## Pb4ZnSe2Te3 (I4mm)
hybrid DFT (HSE06) results
ρ: 7.710 g cm⁻³
⟨d_NN⟩: 2.912 angstrom
unit-cell edge length a: 4.454 angstrom
lattice parameter c: 31.16 angstrom
average nearest-neighbor distance at the 6-coordinate Zn site: 3.009 angstrom